Relaxed structures from a DFT study of these cases:
- an O vacancy with added N near the interface of amorphous SiO2 on amorphous InGaZnO4 (model 2)
- an O vacancy near the interface of amorphous SiO2 on amorphous InGaZnO4 (model 2)

They can include metastable forms and reference structures, such as a clean host or a free molecule. Learned potentials proposed many of the starting structures, and made any amorphous part.

A periodic cell (Ga20In20NO149Si35Zn20, charge +5), relaxed in HSE06:
245
Lattice="11 0 0 0 11 0 0 0 26.7144" pbc="T T T"
O 4.683 3.046 0.017
O 6.918 1.324 0.114
O 1.238 6.882 0.072
Zn 10.774 3.458 0.561
O 7.236 3.791 0.591
O 6.527 6.757 0.643
Zn 5.729 10.982 0.69
O 6.673 9.347 0.764
O 9.507 10.595 0.769
Zn 2.802 7.689 1.022
Ga 2.49 10.504 1.038
O 9.852 8.023 1.449
Zn 10.956 6.441 1.626
O 4.159 0.026 1.713
Zn 2.477 2.474 1.693
O 3.833 6.312 1.732
O 1.556 9.07 1.767
O 1.143 4.072 1.919
O 9.139 5.455 1.918
O 9.81 2.487 1.994
O 1.498 0.83 2.128
In 8.366 9.353 2.144
Zn 10.462 0.62 2.165
In 5.643 6.68 2.568
In 8.096 3.525 2.663
O 3.564 3.29 2.994
In 2.766 5.206 3.077
O 7.367 7.79 3.23
O 6.776 2.114 3.338
O 1.106 6.735 3.264
Ga 4.651 10.242 3.374
O 6.91 5.192 3.544
Ga 8.509 6.301 3.468
O 9.104 10.832 3.451
In 0.196 3.273 3.604
Ga 1.718 8.534 3.573
O 6.479 10.275 3.61
O 3.626 8.717 3.657
Zn 4.973 2.419 3.914
Zn 2.024 0.642 4.08
Ga 7.493 0.74 4.34
O 9.485 4.102 4.322
O 3.943 0.619 4.373
O 4.534 6.255 4.449
O 1.014 9.916 4.583
O 0.622 1.713 4.808
O 1.762 4.568 4.904
O 9.407 6.886 4.95
Zn 6.994 8.761 5.025
Zn 10.283 0.116 5.082
Ga 6.02 5.272 5.279
In 0.397 6.255 5.304
O 8.82 1.37 5.519
O 4.936 3.729 5.544
Ga 3.861 7.717 5.489
O 1.927 7.733 5.595
Ga 3.103 3.721 5.928
O 5.149 9.067 5.89
O 6.809 6.886 6.008
O 6.319 1.027 6.053
O 8.384 9.599 6.14
In 9.31 3.237 6.313
O 7.519 4.484 6.323
In 4.469 0.128 6.378
O 2.917 1.935 6.466
Ga 8.494 6.128 6.541
Ga 1.247 9.431 6.469
O 10.231 5.347 6.844
O 0.2 10.954 6.889
Zn 6.381 2.867 7.013
Zn 7.972 0.403 7.135
Ga 1.168 1.494 7.12
O 4.145 6.86 7.216
O 2.866 9.956 7.189
Zn 5.843 7.833 7.441
O 0.03 2.903 7.464
O 0.043 8.376 7.579
Ga 9.242 8.859 7.552
O 2.764 4.321 7.654
Zn 0.729 4.607 7.924
O 8.091 2.247 7.961
O 8.432 7.216 8.17
Zn 3.615 2.503 8.413
O 4.709 0.638 8.502
O 5.393 3.493 8.548
Ga 3.212 5.96 8.461
O 8.576 10.134 8.758
O 1.931 1.531 8.889
O 1.399 6.147 8.901
O 5.652 8.848 9.017
In 3.744 9.772 9.059
Ga 0.724 7.937 9.302
Ga 8.441 2.76 9.67
O 7.975 4.642 9.721
O 2.685 8.096 9.738
Ga 8.713 6.36 9.84
Zn 9.975 10.881 9.938
O 10.014 1.874 10.082
Ga 0.82 2.24 10.115
Ga 5.858 4.331 10.089
O 4.092 5.575 10.148
In 7.253 9.253 10.194
O 0.455 9.633 10.167
O 10.407 6.922 10.327
In 5.327 1.109 10.39
O 1.529 3.865 10.629
O 7.266 1.963 10.91
O 4.55 2.947 10.906
Zn 0.668 5.581 10.913
O 3.632 10.753 10.995
O 7.878 7.453 11.192
Ga 3.198 4.267 11.288
Ga 3.393 7.29 11.251
O 8.86 10.163 11.48
O 6.196 10.524 11.528
O 1.108 1.339 11.692
In 1.65 10.341 11.681
O 6.317 4.753 11.858
O 5.051 7.8 11.89
O 2.255 6.069 12.127
O 10.349 4.648 12.308
In 7.7 0.621 12.534
O 2.645 8.684 12.518
In 4.543 9.685 12.634
In 6.446 6.563 12.714
Zn 5.51 3.244 12.759
In 9.187 8.569 12.758
O 3.736 3.986 13.025
N 9.881 5.38 13.163
O 10.403 6.539 13.215
Zn 1.329 7.449 13.369
In 1.111 2.08 13.534
O 0.097 9.048 13.519
O 6.216 1.734 13.668
O 1.64 0.103 13.889
O 7.922 7.357 13.97
O 8.324 10.347 14.095
O 10.187 2.485 14.156
In 3.218 5.28 14.424
O 5.108 10.454 14.373
O 5.14 6.317 14.525
Si 0.714 10.058 14.683
Si 5.303 0.957 14.824
O 1.878 3.408 14.869
O 3.888 1.749 14.964
O 2.012 6.764 15.119
O 10.522 10.835 15.44
Si 9.623 3.051 15.476
Si 8.075 7.478 15.607
Si 9.023 10.228 15.556
O 1.554 9.231 15.756
O 8.259 2.44 15.933
Si 2.971 2.713 15.861
Si 5.198 7.209 15.914
O 4.013 8.294 15.864
O 9.151 8.642 15.874
O 6.619 7.907 16.135
Si 2.454 7.977 16.163
O 6.008 1.133 16.264
O 3.842 4.053 16.271
O 10.244 4.219 16.327
O 8.558 6.119 16.307
O 8.287 10.96 16.77
Si 7.465 1.323 16.883
O 2.248 1.984 17.054
O 4.883 6.215 17.142
Si 9.451 5.277 17.363
Si 4.731 4.673 17.531
O 6.149 3.947 17.554
O 2.244 7.591 17.683
O 10.416 6.191 18.239
O 0.298 0.8 18.322
O 8.582 4.349 18.321
O 7.492 1.913 18.362
Si 1.628 1.734 18.524
Si 7.263 3.492 18.652
O 3.942 4.449 18.889
O 1.193 3.141 19.18
Si 2.442 7.828 19.277
O 9.76 9.689 19.317
O 2.766 0.968 19.373
Si 10.643 0.031 19.602
O 2.911 9.327 19.6
Si 10.736 6.477 19.833
O 3.566 6.845 19.843
O 1.046 7.4 19.939
O 6.824 3.724 20.137
Si 3.71 5.31 20.263
O 9.702 1.074 20.417
Si 2.493 10.695 20.35
O 10.918 5.022 20.528
O 9.579 7.36 20.528
Si 1.072 3.883 20.622
O 0.898 10.652 20.559
Si 9.191 8.922 20.666
O 2.435 4.66 20.978
O 7.603 8.989 20.985
O 4.972 5.249 21.22
Si 6.248 4.331 21.506
O 0.857 2.722 21.727
O 3.219 10.935 21.754
Si 9.259 0.511 21.876
O 9.746 9.918 21.879
O 7.651 0.447 22.028
O 7.344 5.271 22.166
O 5.511 9.815 22.21
Si 7.102 9.914 22.237
O 5.763 3.044 22.336
Si 4.286 10.584 22.896
O 9.934 1.442 23.009
Si 0.376 2.172 23.156
O 8.737 7.255 23.325
O 9.563 4.859 23.395
Si 8.191 5.729 23.442
O 4.872 0.898 23.643
Si 5.245 2.461 23.711
O 7.67 9.545 23.726
O 1.292 1.117 24.013
O 3.619 9.634 24.02
O 3.872 3.195 24.224
O 0.455 3.398 24.203
Si 8.75 8.503 24.339
O 0.851 5.925 24.37
Si 10.708 4.785 24.488
O 6.395 2.771 24.821
O 7.403 5.476 24.801
O 10.174 9.064 24.787
O 3.101 7.194 24.945
Si 3.91 8.578 25.183
O 5.495 8.253 25.305
Si 1.97 6.186 25.49
Si 1.092 1.197 25.618
Si 3.4 3.368 25.737
O 8.091 7.96 25.771
O 2.68 4.784 25.971
O 10.128 4.805 26.033
O 10.67 1.79 26.145
O 2.309 2.205 26.272
O 1.337 10.738 26.287
Si 6.297 2.804 26.43
Si 6.619 8.095 26.435
Zn 8.861 1.086 26.528
O 3.505 9.159 26.643
In 8.187 5.582 26.652
In 10.833 9.106 26.696

A periodic cell (Ga20In20NO149Si35Zn20, charge +5), relaxed in HSE06:
245
Lattice="11 0 0 0 11 0 0 0 26.7144" pbc="T T T"
In 8.28 5.719 0.011
Zn 8.93 1.085 0.078
O 6.897 1.428 0.142
Zn 10.679 3.485 0.469
O 7.095 3.913 0.559
O 6.53 6.849 0.603
Zn 5.752 0.066 0.722
O 6.627 9.386 0.846
Zn 2.755 7.628 0.888
Ga 2.462 10.492 0.925
O 9.623 10.486 0.904
O 9.679 7.784 1.176
Zn 2.342 2.43 1.625
O 1.455 9.057 1.64
O 3.775 6.32 1.747
O 4.144 10.955 1.699
O 9.55 2.378 1.824
O 0.979 3.998 1.914
O 8.97 5.28 1.994
O 1.548 0.731 2.098
In 8.374 9.141 2.103
Zn 10.59 6.549 2.255
Zn 10.436 0.573 2.354
In 7.79 3.338 2.5
In 5.631 6.565 2.475
O 3.475 3.253 2.899
In 2.641 5.124 2.992
O 1.252 6.761 3.301
O 7.306 7.58 3.313
O 6.55 1.944 3.417
Ga 1.566 8.595 3.396
Ga 4.49 10.253 3.368
In 10.867 3.286 3.511
O 8.836 10.636 3.501
O 6.635 5.004 3.586
Ga 8.341 5.924 3.675
O 3.43 8.738 3.68
O 6.22 10.093 3.892
Zn 4.736 2.35 3.988
Zn 1.822 0.604 4.121
O 0.103 1.404 4.247
O 9.073 3.96 4.276
O 9.789 6.848 4.257
Ga 7.313 0.552 4.373
O 3.727 0.534 4.495
O 4.327 6.154 4.487
O 0.901 9.69 4.7
O 1.403 4.42 4.787
Zn 6.949 8.549 5.058
Zn 10.007 10.838 5.139
Ga 5.706 5.086 5.296
Ga 3.636 7.679 5.254
In 0.331 6.202 5.391
O 8.569 1.157 5.643
O 4.509 3.607 5.6
Ga 2.679 3.672 5.982
O 4.911 8.77 6.023
O 6.708 6.672 6.089
O 1.93 7.47 6.055
O 6.12 0.826 6.246
In 8.916 3.105 6.24
O 8.346 9.366 6.167
O 7.038 4.172 6.396
In 4.338 10.842 6.428
O 2.389 1.901 6.525
Ga 1.122 9.287 6.609
O 9.697 5.278 6.744
O 0.008 10.831 6.888
Zn 6.075 2.568 7.192
Ga 7.904 5.75 7.179
Zn 7.814 0.269 7.294
O 2.697 9.895 7.345
Ga 0.755 1.406 7.371
O 10.627 2.823 7.367
O 2.132 4.54 7.502
Zn 5.599 7.619 7.475
Ga 9.143 8.708 7.649
O 4.349 6.107 7.707
O 10.953 8.299 7.785
Zn 0.146 4.569 7.938
O 7.857 2.208 8.162
Zn 3.224 2.101 8.357
O 8.438 7.147 8.428
Ga 2.64 6.041 8.504
O 4.476 0.506 8.576
O 4.864 3.092 8.682
O 8.424 10.033 8.796
Ga 5.104 4.88 8.89
O 6.88 5.228 8.939
O 5.543 8.723 8.996
O 1.527 1.552 9.089
O 0.832 6.005 9.102
In 3.656 9.615 9.178
O 2.631 7.75 9.645
Ga 0.585 7.863 9.588
Ga 8.431 2.753 9.811
Ga 8.23 6.011 9.924
Zn 9.83 10.691 10.022
O 9.242 4.485 10.142
O 3.733 5.379 10.139
O 0.454 9.631 10.209
O 9.827 1.633 10.308
In 7.083 9.067 10.281
In 5.118 1.289 10.399
Ga 0.6 2.095 10.563
Zn 10.996 5.238 10.858
O 3.543 10.619 11.026
O 7.091 2.235 11.075
O 1.215 3.768 11.074
O 10.766 7.135 11.171
Ga 3.56 7.063 11.278
O 7.843 7.191 11.257
Ga 3 4.15 11.415
O 6.121 10.64 11.362
O 8.716 9.863 11.507
O 4.11 2.72 11.55
O 5.229 7.796 11.755
In 1.646 10.16 11.786
O 0.921 1.082 12.031
In 7.679 0.572 12.441
O 2.771 8.408 12.393
Zn 5.868 3.166 12.534
O 2.732 5.729 12.495
In 9.555 8.216 12.463
In 4.582 9.647 12.651
O 5.376 4.926 12.859
In 6.594 6.614 12.926
O 8.091 4.822 13.47
O 10.077 5.599 13.46
Zn 1.657 7.207 13.513
O 6.278 1.679 13.642
O 0.381 8.775 13.579
In 1.319 1.703 13.928
N 9.234 4.849 13.92
O 2.221 10.696 13.866
O 8.718 0.022 14.045
O 8.187 7.685 13.966
In 3.9 5.323 14.307
O 5.443 10.335 14.323
O 10.691 2.754 14.388
O 2.672 3.255 14.426
O 5.362 6.888 14.6
Si 1.107 9.809 14.667
Si 5.647 0.825 14.895
O 0.097 10.99 15.104
O 2.514 6.679 15.209
Si 9.755 3.603 15.294
O 4.254 1.481 15.409
Si 9.493 10.704 15.379
Si 8.359 7.94 15.598
O 8.362 2.935 15.707
Si 3.385 2.753 15.811
O 9.415 9.133 15.768
O 1.667 9.017 15.913
O 4.286 4.121 16.131
Si 5.514 7.54 16.087
O 6.611 0.987 16.178
O 6.912 8.312 16.208
O 8.904 6.605 16.294
O 4.216 8.463 16.292
O 10.38 4.54 16.423
Si 2.709 7.866 16.351
O 9.125 0.59 16.646
Si 7.956 1.684 16.706
O 2.301 2.364 16.912
O 5.444 6.277 17.096
Si 9.598 5.623 17.388
Si 4.923 4.827 17.526
O 2.412 7.439 17.844
O 6.096 3.886 18.002
O 0.45 0.944 18.182
O 7.956 2.22 18.207
O 8.498 4.846 18.247
O 10.599 6.413 18.338
Si 1.74 1.926 18.39
O 3.721 4.874 18.564
Si 7.52 3.67 18.75
O 2.904 1.11 19.176
O 1.284 3.26 19.166
O 9.895 9.809 19.225
Si 2.599 7.932 19.389
Si 10.765 0.178 19.457
O 3.051 9.468 19.493
Si 10.907 6.652 19.927
Si 3.827 5.417 20.11
O 3.716 7.018 20.088
O 1.196 7.6 20.087
Si 2.617 10.862 20.196
O 9.816 1.216 20.269
O 7.424 3.664 20.338
O 1.026 10.819 20.414
Si 1.24 3.996 20.611
O 5.288 5.097 20.617
O 0.13 5.183 20.586
O 9.718 7.518 20.588
Si 9.309 9.079 20.592
O 2.669 4.681 20.933
O 7.707 9.133 20.863
Si 6.427 4.326 21.424
O 3.311 0.099 21.622
Si 9.319 0.678 21.721
O 0.999 2.847 21.719
O 7.706 0.596 21.842
O 9.835 10.1 21.784
O 5.573 9.944 22.079
Si 7.166 10.067 22.091
O 5.722 3.144 22.257
O 7.171 5.419 22.301
Si 4.34 10.688 22.782
O 9.953 1.615 22.864
Si 0.405 2.28 23.094
O 8.681 7.369 23.329
O 9.485 4.951 23.376
Si 8.136 5.853 23.498
O 4.9 0.983 23.577
Si 5.224 2.554 23.639
O 7.709 9.724 23.592
O 3.661 9.724 23.896
O 1.278 1.198 23.957
O 3.837 3.262 24.157
O 0.411 3.473 24.177
O 0.826 5.987 24.204
Si 8.72 8.666 24.279
Si 10.672 4.87 24.426
O 3.158 7.245 24.715
O 10.161 9.184 24.724
O 6.369 2.855 24.763
O 7.431 5.63 24.909
Si 3.894 8.65 25.059
Si 1.968 6.305 25.286
O 5.479 8.384 25.279
Si 1.062 1.241 25.558
Si 3.343 3.457 25.664
O 8.039 8.216 25.724
O 2.646 4.9 25.865
O 10.141 4.896 25.99
O 10.647 1.806 26.118
O 2.251 2.298 26.222
O 1.343 10.78 26.19
Si 6.241 2.881 26.364
Si 6.589 8.204 26.41
O 1.252 7.105 26.51
O 3.43 9.154 26.543
In 10.875 8.975 26.596
O 4.625 3.108 26.656

A periodic cell (Ga20In20NO149Si35Zn20, charge +4, net moment 1 μB), relaxed in HSE06:
245
Lattice="11 0 0 0 11 0 0 0 26.7144" pbc="T T T"
In 10.835 9.158 0.024
Zn 8.908 1.198 0.139
O 1.251 6.85 0.054
O 6.899 1.38 0.184
Zn 10.694 3.451 0.486
O 7.14 3.862 0.599
O 6.484 6.81 0.651
Zn 5.756 0.05 0.836
O 6.66 9.385 0.818
O 9.579 10.601 0.931
Zn 2.779 7.68 0.996
Ga 2.476 10.506 1.001
O 9.831 7.95 1.401
Zn 2.389 2.494 1.61
Zn 10.932 6.362 1.575
O 3.772 6.3 1.749
O 1.505 9.06 1.729
O 9.563 2.429 1.796
O 4.141 10.945 1.761
O 1.008 4.093 1.869
O 9.071 5.417 1.943
O 1.539 0.813 2.04
In 8.372 9.264 2.148
Zn 10.425 0.656 2.416
In 7.911 3.446 2.627
In 5.585 6.65 2.565
O 3.49 3.294 2.901
In 2.724 5.193 3.127
O 1.032 6.681 3.287
O 7.302 7.732 3.254
O 6.612 2.034 3.384
Ga 4.494 10.181 3.438
In 0.05 3.349 3.543
Ga 8.411 6.209 3.49
Ga 1.583 8.492 3.526
O 8.885 10.735 3.522
O 6.776 5.13 3.556
O 3.467 8.656 3.714
O 6.291 10.184 3.745
Zn 4.789 2.363 3.925
Zn 1.868 0.578 4.048
O 0.199 1.473 4.243
O 9.279 3.979 4.282
O 3.764 0.571 4.427
Ga 7.32 0.647 4.391
O 4.397 6.19 4.455
O 0.885 9.812 4.603
O 1.601 4.437 4.881
O 9.305 6.8 4.967
Zn 6.864 8.691 5.067
Zn 10.073 10.962 5.142
Ga 5.849 5.168 5.294
In 0.298 6.173 5.355
O 4.702 3.646 5.549
Ga 3.702 7.632 5.515
O 8.635 1.245 5.597
O 1.785 7.629 5.692
Ga 2.881 3.603 6.03
O 6.673 6.788 6.034
O 4.978 8.968 5.95
O 6.151 0.927 6.145
O 8.28 9.488 6.197
In 9.143 3.124 6.296
O 7.342 4.378 6.329
In 4.286 0.049 6.437
O 2.64 1.803 6.526
Ga 8.366 6.017 6.528
Ga 1.12 9.321 6.508
O 10.078 5.185 6.772
O 0.075 10.864 6.874
Zn 6.249 2.74 7.045
Zn 7.831 0.3 7.231
O 3.957 6.706 7.228
O 2.705 9.88 7.28
Ga 1.004 1.335 7.398
O 10.873 2.756 7.394
Zn 5.656 7.693 7.449
Ga 9.129 8.738 7.609
O 2.503 4.192 7.736
O 10.936 8.303 7.679
O 7.972 2.189 8.013
Zn 0.303 4.454 8.15
O 8.422 7.034 8.186
Ga 2.903 5.881 8.446
Zn 3.398 2.416 8.527
O 5.171 3.451 8.453
O 4.504 0.58 8.565
O 8.444 9.985 8.826
O 1.111 6.025 8.939
O 5.548 8.751 8.985
O 1.742 1.444 9.111
In 3.654 9.643 9.119
Ga 0.661 7.816 9.403
Ga 8.507 2.671 9.691
O 9.236 4.411 9.666
Ga 8.814 6.166 9.817
O 2.599 7.934 9.764
Ga 5.285 4.278 10.013
O 3.798 5.476 10.129
Zn 9.85 10.609 10.074
O 9.904 1.56 10.206
O 0.422 9.502 10.233
In 7.112 9.025 10.251
In 5.178 1.029 10.445
Ga 0.673 1.99 10.479
O 10.371 6.973 10.657
O 7.141 1.962 10.826
O 4.21 2.855 10.846
O 1.261 3.666 10.957
O 7.794 7.157 11.027
O 3.582 10.569 11.074
Zn 0.198 5.255 11.236
Ga 3.321 7.15 11.311
O 6.467 4.705 11.357
Ga 2.926 4.248 11.461
O 6.132 10.451 11.457
O 8.739 9.784 11.569
O 5.063 7.716 11.777
In 1.653 10.069 11.771
O 0.933 1.006 11.988
O 2.047 5.919 12.101
In 7.677 0.559 12.33
In 9.486 8.024 12.395
Zn 5.719 3.278 12.501
O 9.717 4.624 12.529
In 6.439 6.425 12.573
O 2.744 8.419 12.638
O 4.196 4.474 12.794
In 4.568 9.566 12.764
O 6.025 1.704 13.42
O 0.275 8.863 13.413
Zn 1.356 7.097 13.558
N 9.868 5.134 13.7
O 10.424 6.353 13.699
O 7.935 7.475 13.775
O 8.875 0.67 13.872
In 1.15 1.609 13.909
O 2.17 10.691 13.915
O 5.621 10.359 14.311
In 3.51 5.091 14.535
O 5.336 6.33 14.452
O 10.823 2.849 14.634
O 2.555 3.053 14.552
Si 1.017 9.765 14.586
Si 5.635 0.891 14.799
Si 9.85 3.94 15.141
O 0.016 10.926 15.095
Si 9.374 10.914 15.166
O 2.21 6.469 15.278
Si 8.133 7.971 15.342
O 8.923 9.369 15.265
O 4.201 1.285 15.449
O 8.393 3.288 15.461
Si 5.351 7.257 15.809
O 4.059 8.234 15.781
O 1.481 8.864 15.813
Si 3.3 2.515 15.888
O 6.643 1.369 15.964
O 6.664 8.134 15.975
O 4.171 3.902 16.235
Si 2.575 7.767 16.244
O 8.931 6.953 16.277
O 10.33 4.823 16.388
O 9.072 0.779 16.469
Si 8.035 2.01 16.457
O 2.259 2.146 17.016
O 5.129 6.197 17.005
Si 9.531 5.884 17.329
Si 4.789 4.728 17.548
O 2.52 7.528 17.805
O 8.121 2.521 17.975
O 6.063 3.944 18.019
O 8.363 5.16 18.167
O 0.394 0.833 18.298
O 10.55 6.563 18.352
Si 1.678 1.819 18.49
O 3.639 4.759 18.639
Si 7.548 3.856 18.653
O 1.236 3.193 19.202
O 2.845 1.059 19.323
O 9.84 9.737 19.347
Si 2.644 7.901 19.387
Si 10.723 0.091 19.578
O 3.078 9.43 19.593
Si 10.905 6.655 19.934
O 3.737 6.945 20.072
O 1.238 7.544 20.065
O 7.468 3.729 20.244
Si 3.783 5.342 20.163
Si 2.586 10.793 20.315
O 9.776 1.142 20.378
O 0.083 5.155 20.531
O 0.993 10.711 20.526
Si 1.178 3.962 20.625
O 5.222 4.979 20.701
O 9.77 7.478 20.726
Si 9.294 9.014 20.73
O 2.594 4.66 20.991
O 7.697 9.036 21.011
Si 6.481 4.293 21.398
O 3.296 0.039 21.729
O 0.909 2.831 21.746
Si 9.285 0.623 21.837
O 9.813 10.051 21.914
O 7.675 0.515 21.965
O 7.228 5.434 22.221
O 5.559 9.846 22.187
Si 7.151 9.982 22.226
O 5.911 3.075 22.287
Si 4.346 10.64 22.871
O 9.911 1.592 22.959
Si 0.368 2.268 23.143
O 9.495 4.928 23.397
O 8.712 7.337 23.379
Si 8.137 5.825 23.477
O 4.963 0.945 23.603
Si 5.337 2.509 23.657
O 7.697 9.653 23.731
O 1.27 1.182 23.968
O 3.653 9.705 23.998
O 3.942 3.232 24.143
O 0.416 3.477 24.21
O 0.809 5.993 24.339
Si 8.739 8.594 24.38
Si 10.658 4.861 24.474
O 6.447 2.8 24.812
O 7.364 5.559 24.842
O 10.171 9.121 24.833
O 3.077 7.248 24.885
Si 3.892 8.626 25.156
O 5.476 8.312 25.315
Si 1.963 6.217 25.435
Si 1.089 1.21 25.577
Si 3.409 3.386 25.645
O 8.059 8.058 25.8
O 2.695 4.81 25.858
O 10.091 4.882 26.028
O 10.683 1.797 26.123
O 2.313 2.236 26.193
O 1.359 10.745 26.215
Si 6.278 2.828 26.413
Si 6.586 8.159 26.457
O 3.461 9.158 26.626
O 4.662 3.059 26.668
In 8.153 5.633 26.687

A periodic cell (Ga20In20NO149Si35Zn20, charge +3), relaxed in HSE06:
245
Lattice="11 0 0 0 11 0 0 0 26.7144" pbc="T T T"
In 10.856 9.17 0.048
O 1.267 6.845 0.061
Zn 8.928 1.209 0.162
O 6.914 1.374 0.193
Zn 10.703 3.457 0.503
O 7.162 3.859 0.593
O 6.512 6.813 0.654
O 6.701 9.392 0.815
Zn 5.781 0.049 0.874
Zn 2.788 7.685 1.012
Ga 2.499 10.513 1.028
O 9.607 10.614 0.952
O 9.856 7.966 1.429
Zn 2.387 2.516 1.616
Zn 10.956 6.373 1.601
O 1.525 9.066 1.747
O 9.56 2.432 1.787
O 3.795 6.309 1.753
O 4.163 10.948 1.788
O 1.01 4.105 1.881
O 9.091 5.428 1.933
O 1.563 0.826 2.056
In 8.398 9.289 2.175
Zn 10.444 0.687 2.438
In 7.928 3.457 2.635
In 5.605 6.673 2.568
O 3.505 3.318 2.885
In 2.757 5.218 3.16
O 1.058 6.69 3.303
O 7.326 7.751 3.254
O 6.626 2.052 3.401
O 6.796 5.152 3.548
Ga 8.434 6.225 3.48
Ga 4.513 10.199 3.479
O 8.898 10.777 3.538
In 0.087 3.388 3.586
Ga 1.603 8.502 3.557
O 3.49 8.671 3.721
O 6.316 10.212 3.744
Zn 4.794 2.38 3.92
Zn 1.884 0.598 4.075
O 0.21 1.496 4.244
O 9.291 3.993 4.28
Ga 7.33 0.675 4.428
O 3.784 0.594 4.456
O 4.416 6.22 4.456
O 0.904 9.84 4.613
O 1.62 4.459 4.907
O 9.34 6.814 4.953
Zn 6.88 8.721 5.072
Zn 10.073 10.98 5.162
Ga 5.861 5.188 5.293
In 0.327 6.204 5.408
O 4.705 3.672 5.507
Ga 3.729 7.663 5.532
O 8.648 1.278 5.64
O 1.809 7.667 5.682
O 6.689 6.823 6.012
O 4.997 9.01 5.95
Ga 2.918 3.623 6.068
O 6.176 0.956 6.169
O 8.312 9.518 6.165
In 9.149 3.166 6.314
O 7.352 4.413 6.31
In 4.298 0.093 6.49
O 2.647 1.822 6.538
Ga 8.377 6.054 6.504
Ga 1.136 9.357 6.53
O 10.066 5.199 6.788
O 0.091 10.905 6.87
Zn 6.261 2.771 7.07
O 3.997 6.728 7.226
Zn 7.845 0.359 7.277
O 2.725 9.889 7.309
Ga 1.007 1.371 7.41
O 10.886 2.797 7.384
Zn 5.689 7.712 7.452
Ga 9.148 8.791 7.595
O 2.508 4.233 7.747
O 10.942 8.368 7.68
O 7.981 2.292 8.068
Zn 0.425 4.477 8.094
O 8.441 7.066 8.154
O 5.122 3.581 8.325
Ga 2.919 5.952 8.465
O 4.54 0.596 8.596
Zn 3.389 2.441 8.591
O 1.114 6.146 8.706
O 8.46 10.06 8.792
O 5.574 8.766 8.981
O 1.693 1.475 9.125
In 3.681 9.639 9.152
Ga 0.685 7.821 9.427
Ga 8.471 2.724 9.776
Ga 8.844 6.244 9.789
O 2.627 7.916 9.818
Ga 5.158 4.298 9.944
O 9.272 4.457 9.965
Zn 9.883 10.67 10.073
O 9.889 1.622 10.225
O 3.68 5.492 10.181
In 7.129 9.099 10.241
O 0.417 9.503 10.274
In 5.121 1.082 10.536
Ga 0.664 2.05 10.508
O 3.979 2.843 10.563
O 10.433 6.941 10.631
O 7.122 2.024 10.921
O 7.852 7.266 10.969
O 1.147 3.759 11.051
O 6.407 4.783 11.114
O 3.61 10.607 11.065
Ga 3.366 7.135 11.419
Ga 2.907 4.185 11.536
Zn 10.665 4.939 11.453
O 8.768 9.858 11.526
O 6.133 10.481 11.461
In 1.703 10.11 11.764
O 5.137 7.66 11.852
O 0.923 1.022 11.977
In 9.53 8.062 12.311
In 7.673 0.53 12.402
Zn 6.203 3.417 12.508
O 2.344 5.849 12.48
In 6.643 6.4 12.583
O 2.768 8.486 12.601
O 4.289 4.061 12.797
In 4.601 9.518 12.78
O 8.14 4.916 12.989
O 10.207 5.888 13.139
O 6.183 1.769 13.462
O 0.246 8.655 13.565
Zn 1.038 6.788 13.693
O 8.026 7.766 13.756
O 8.913 0.524 13.918
In 0.974 1.615 13.932
N 9.084 5.293 13.91
O 2.096 10.672 13.871
O 10.576 3.041 14.05
In 3.521 5.133 14.311
O 5.616 10.411 14.278
O 5.362 6.279 14.411
O 2.338 3.066 14.581
Si 1.028 9.697 14.598
Si 5.659 0.937 14.782
Si 9.632 3.946 14.935
O 0.042 10.891 15.127
O 4.21 1.409 15.317
O 2.179 6.423 15.287
Si 9.402 10.88 15.271
Si 8.195 7.991 15.371
O 8.299 3.18 15.469
O 8.956 9.386 15.575
O 4.085 8.176 15.712
Si 3.24 2.566 15.817
Si 5.377 7.195 15.766
O 1.548 8.883 15.862
O 6.639 1.228 16.034
O 6.698 8.05 15.965
O 4.086 3.958 16.164
O 10.292 4.687 16.231
O 9.025 6.937 16.246
Si 2.605 7.724 16.209
O 9.158 0.842 16.515
Si 8 1.953 16.504
O 2.316 2.095 17.018
O 5.141 6.186 17.001
Si 9.56 5.766 17.215
Si 4.744 4.717 17.485
O 2.591 7.489 17.777
O 8.047 2.46 18.024
O 6.01 3.913 17.974
O 8.346 5.097 18.047
O 0.439 0.787 18.289
O 10.598 6.367 18.28
Si 1.719 1.781 18.478
Si 7.498 3.846 18.605
O 3.631 4.749 18.624
O 1.252 3.147 19.192
O 2.871 1.028 19.34
O 9.857 9.707 19.319
Si 2.644 7.865 19.352
Si 10.753 0.052 19.56
O 3.082 9.391 19.584
Si 10.906 6.576 19.857
O 1.209 7.512 19.977
Si 3.78 5.316 20.147
O 3.707 6.919 20.095
O 7.46 3.784 20.206
Si 2.601 10.752 20.311
O 9.808 1.1 20.369
O 0.102 5.112 20.538
O 1.009 10.668 20.526
Si 1.194 3.916 20.614
O 9.751 7.414 20.618
O 5.214 4.984 20.714
Si 9.305 8.96 20.683
O 2.611 4.606 20.984
O 7.71 8.991 20.995
Si 6.493 4.316 21.383
O 0.927 2.783 21.737
O 3.311 10.99 21.73
Si 9.321 0.565 21.82
O 7.709 0.472 21.947
O 9.831 9.983 21.884
O 7.247 5.453 22.211
O 5.586 9.819 22.192
Si 7.18 9.943 22.212
O 5.955 3.09 22.288
Si 4.374 10.624 22.867
O 9.947 1.523 22.954
Si 0.39 2.23 23.138
O 9.512 4.904 23.387
O 8.775 7.32 23.383
Si 8.165 5.819 23.467
O 4.992 0.947 23.568
Si 5.368 2.508 23.645
O 7.727 9.621 23.72
O 1.3 1.165 23.982
O 3.688 9.713 24.019
O 3.973 3.227 24.142
O 0.427 3.453 24.191
O 0.83 5.971 24.344
Si 8.778 8.581 24.381
Si 10.677 4.838 24.465
O 6.473 2.784 24.811
O 7.386 5.558 24.83
O 3.088 7.257 24.896
O 10.199 9.123 24.85
Si 3.915 8.629 25.174
O 5.498 8.308 25.329
Si 1.98 6.214 25.442
Si 1.114 1.211 25.59
Si 3.437 3.385 25.643
O 8.087 8.045 25.797
O 2.725 4.811 25.855
O 10.103 4.863 26.015
O 10.71 1.799 26.133
O 2.338 2.242 26.195
O 1.386 10.749 26.236
Si 6.3 2.82 26.413
Si 6.618 8.162 26.463
O 3.485 9.161 26.644
O 4.688 3.059 26.666
In 8.172 5.628 26.678
